{"compound": "Mn₃Fe₅ intermetallic", "space_group": "Pmm2, no. 25", "method": "DFT (r2SCAN)", "average QTAIM charge of Mn [e]": 0.18, "average QTAIM charge of Fe [e]": -0.11}
{"compound": "YScPt2", "space_group": "P4/mmm", "method": "DFT (r2SCAN)", "average QTAIM charge of Y [e]": 1.74, "average QTAIM charge of Sc [e]": 1.68, "average QTAIM charge of Pt [e]": -1.71}
{"compound": "As₄Ca₃Ge", "space_group": "Pnma, no. 62", "method": "r2SCAN+rVV10", "average QTAIM charge of Ca [e]": 1.44, "average QTAIM charge of Ge [e]": 0.36, "average QTAIM charge of As [e]": -1.17}
{"compound": "TlPuSe₄ (thallium plutonium selenide)", "space_group": "P4/nbm, no. 125", "method": "r2SCAN+rVV10", "average QTAIM charge of Tl [e]": 0.58, "average QTAIM charge of Pu [e]": 1.70, "average QTAIM charge of Se [e]": -0.57}
{"compound": "Ra₂La₂Mn₄O₁₁ (radium lanthanum manganese oxide)", "space_group": "Cmmm, no. 65", "method": "r2SCAN+U", "average QTAIM charge of Ra [e]": 1.60, "average QTAIM charge of La [e]": 2.16, "average QTAIM charge of Mn [e]": 1.76, "average QTAIM charge of O [e]": -1.32}
{"compound": "K₂MgPd₂O₆ (potassium magnesium palladium oxide)", "space_group": "C2/m, no. 12", "method": "DFT (r2SCAN)", "average QTAIM charge of K [e]": 0.85, "average QTAIM charge of Mg [e]": 1.75, "average QTAIM charge of Pd [e]": 1.44, "average QTAIM charge of O [e]": -1.06}
{"compound": "LiAg₂ZnCl₆ (lithium silver zinc chloride)", "space_group": "P1, no. 1", "method": "DFT (r2SCAN)", "average QTAIM charge of Li [e]": 0.91, "average QTAIM charge of Ag [e]": 0.76, "average QTAIM charge of Zn [e]": 1.20, "average QTAIM charge of Cl [e]": -0.61}
{"compound": "Zr₃PdPt₂In₃ intermetallic", "space_group": "P6̄2m, no. 189", "method": "DFT (r2SCAN)", "average QTAIM charge of Zr [e]": 1.69, "average QTAIM charge of Pd [e]": -1.24, "average QTAIM charge of Pt [e]": -1.98, "average QTAIM charge of In [e]": 0.05}
{"compound": "Ti₄VB₆ (titanium vanadium boride)", "space_group": "Cmmm, no. 65", "method": "DFT (r2SCAN)", "average QTAIM charge of Ti [e]": 1.30, "average QTAIM charge of V [e]": 1.31, "average QTAIM charge of B [e]": -1.08}
{"compound": "Hf₂MnRh intermetallic", "space_group": "P4/mmm, no. 123", "method": "DFT (r2SCAN)", "average QTAIM charge of Hf [e]": 1.40, "average QTAIM charge of Mn [e]": -0.92, "average QTAIM charge of Rh [e]": -1.88}
{"compound": "B₄GeO₉Rb₂", "space_group": "P2₁, no. 4", "method": "DFT (r2SCAN)", "average QTAIM charge of Rb [e]": 0.90, "average QTAIM charge of Ge [e]": 2.52, "average QTAIM charge of B [e]": 2.42, "average QTAIM charge of O [e]": -1.56}
{"compound": "Y₂Pt₄SnSi₃ (yttrium platinum tin silicide)", "space_group": "P4̄m2, no. 115", "method": "DFT (r2SCAN)", "average QTAIM charge of Y [e]": 1.83, "average QTAIM charge of Pt [e]": -1.61, "average QTAIM charge of Sn [e]": 0.66, "average QTAIM charge of Si [e]": 0.71}
{"compound": "AcGeRuO6", "space_group": "P-31c", "method": "DFT (r2SCAN)", "average QTAIM charge of Ac [e]": 2.43, "average QTAIM charge of Ge [e]": 2.52, "average QTAIM charge of Ru [e]": 2.14, "average QTAIM charge of O [e]": -1.18}
{"compound": "Ca₂CuF₆ (calcium copper fluoride)", "space_group": "P4₂/mnm, no. 136", "method": "r2SCAN+U", "average QTAIM charge of Ca [e]": 1.69, "average QTAIM charge of Cu [e]": 1.48, "average QTAIM charge of F [e]": -0.81}
{"compound": "TiTa₅Mo₆ intermetallic", "space_group": "Immm, no. 71", "method": "DFT (r2SCAN)", "average QTAIM charge of Ti [e]": 1.20, "average QTAIM charge of Ta [e]": 0.51, "average QTAIM charge of Mo [e]": -0.63}
{"compound": "C₂CsK₂O₆", "space_group": "C2/m, no. 12", "method": "DFT (r2SCAN)", "average QTAIM charge of Cs [e]": 0.91, "average QTAIM charge of K [e]": 0.88, "average QTAIM charge of C [e]": 2.37, "average QTAIM charge of O [e]": -1.24}
{"compound": "WPdAu intermetallic", "space_group": "P4/nmm, no. 129", "method": "DFT (r2SCAN)", "average QTAIM charge of W [e]": 0.43, "average QTAIM charge of Pd [e]": -0.33, "average QTAIM charge of Au [e]": -0.10}
{"compound": "NbMn3Rh4", "space_group": "P4/mmm", "method": "DFT (r2SCAN)", "average QTAIM charge of Nb [e]": 1.42, "average QTAIM charge of Mn [e]": 0.78, "average QTAIM charge of Rh [e]": -0.94}
{"compound": "BeGeMgO₄", "space_group": "I4̄, no. 82", "method": "DFT (r2SCAN)", "average QTAIM charge of Mg [e]": 1.76, "average QTAIM charge of Be [e]": 1.76, "average QTAIM charge of Ge [e]": 2.47, "average QTAIM charge of O [e]": -1.50}
{"compound": "Rh₅Ga₆ intermetallic", "space_group": "Immm, no. 71", "method": "DFT (r2SCAN)", "average QTAIM charge of Rh [e]": -0.73, "average QTAIM charge of Ga [e]": 0.61}
{"compound": "Sc₂AgZn₆ intermetallic", "space_group": "P6/mmm, no. 191", "method": "DFT (r2SCAN)", "average QTAIM charge of Sc [e]": 1.48, "average QTAIM charge of Ag [e]": -0.12, "average QTAIM charge of Zn [e]": -0.47}
{"compound": "Ni₃Zn₂Ge (nickel zinc germanide)", "space_group": "P3̄m1, no. 164", "method": "DFT (r2SCAN)", "average QTAIM charge of Ni [e]": -0.20, "average QTAIM charge of Zn [e]": 0.30, "average QTAIM charge of Ge [e]": 0.02}
{"compound": "Br₄Gd₃LaO₄", "space_group": "Amm2, no. 38", "method": "r2SCAN+rVV10", "average QTAIM charge of La [e]": 2.09, "average QTAIM charge of Gd [e]": 2.11, "average QTAIM charge of O [e]": -1.35, "average QTAIM charge of Br [e]": -0.75}
{"compound": "La₄AuZn₃ intermetallic", "space_group": "P4/mmm, no. 123", "method": "DFT (r2SCAN)", "average QTAIM charge of La [e]": 1.21, "average QTAIM charge of Au [e]": -1.52, "average QTAIM charge of Zn [e]": -1.11}